Computed values

According to r2SCAN, F-43m GaP containing 7.7×10²⁰ cm⁻³ of S_P defects (3.12% of P sites) (periodically repeated neutral dopants, lattice constants fixed at the undoped r2SCAN values, no SOC) (remark: not checked against measurements) has an energy of the conduction valley at L relative to the band edge (undoped host) of 0.184 eV, a change on doping in the energy of the conduction valley at L relative to the band edge of 0.035 eV, an energy of the conduction valley at Γ relative to the band edge (undoped host) of 0.486 eV and a change on doping in the energy of the conduction valley at Γ relative to the band edge of -0.016 eV.

At the LAK on r2SCAN geometries level, SiGe (F-43m) with Mg on 6.25% of the Ge sites (1.5×10²¹ cm⁻³) (ordered alloy, periodic array of neutral dopants, at the undoped r2SCAN lattice, no spin-orbit coupling) (remark: not checked against measurements) shows an energy of the conduction valley at L relative to the band edge (undoped host) of 0.450 eV.

At the r2SCAN level, Cd-doped GaSb (F-43m, 6.25% of Ga sites substituted, 1.1×10²¹ cm⁻³) (periodic impurity array (q = 0), undoped r2SCAN+rVV10 latt. params., w/o SOC) (remark: not checked against measurements) shows an energy of the conduction valley at L relative to the band edge (undoped host) of 0.195 eV, a change on doping in the energy of the conduction valley at L relative to the band edge of -0.016 eV, an energy of the conduction valley at 0.81 of the way from Γ to X relative to the band edge (undoped host) of 0.559 eV and a change on doping in the energy of the conduction valley at 0.81 of the way from Γ to X relative to the band edge of -0.018 eV.

At the HSE06 on r2SCAN geometries level, Be-doped AlSb (F-43m, 6.25% of Al sites substituted, 1.1×10²¹ cm⁻³) (periodic impurity array (q = 0), undoped r2SCAN+rVV10 latt. params., w/o SOC) (remark: not checked against measurements) shows an energy of the conduction valley at L relative to the band edge (undoped host) of 0.191 eV, a change on doping in the energy of the conduction valley at L relative to the band edge of -0.003 eV, an energy of the conduction valley at Γ relative to the band edge (undoped host) of 0.524 eV and a change on doping in the energy of the conduction valley at Γ relative to the band edge of -0.008 eV.

According to r2SCAN, Se-doped SiGe (F-43m, 6.25% of Si sites substituted, 1.5×10²¹ cm⁻³) (ordered alloy at its undoped r2SCAN lattice constants, regularly spaced neutral dopants with local -43m symmetry, without spin-orbit effects) (remark: not checked against measurements; its carriers are neither clearly free nor bound) has an energy of the conduction valley at L relative to the band edge (undoped host) of 0.421 eV.

According to HSE06 on r2SCAN geometries, Li-doped ZnTe (F-43m, 6.25% of Zn sites substituted, 1.1×10²¹ cm⁻³) (periodic impurity array (q = 0), undoped r2SCAN+rVV10 latt. params., w/o SOC) (remark: not checked against measurements) has an energy of the conduction valley at L relative to the band edge (undoped host) of 0.398 eV and a change on doping in the energy of the conduction valley at L relative to the band edge of -0.032 eV.

At the TASK on r2SCAN geometries level, GaAs (F-43m) with Pb on 3.12% of the Ga sites (6.9×10²⁰ cm⁻³) (periodic array of neutral dopants, at the undoped r2SCAN lattice, no spin-orbit coupling) (remark: not checked against measurements) shows an energy of the conduction valley at L relative to the band edge (undoped host) of 0.337 eV.

According to LAK on r2SCAN geometries, F-43m GaAs containing 6.9×10²⁰ cm⁻³ of Sn_As defects (3.12% of As sites) (periodically repeated neutral dopants, lattice constants fixed at the undoped r2SCAN values, no SOC) (remark: not checked against measurements) has an energy of the conduction valley at L relative to the band edge (undoped host) of 0.269 eV and a change on doping in the energy of the conduction valley at L relative to the band edge of 0.001 eV.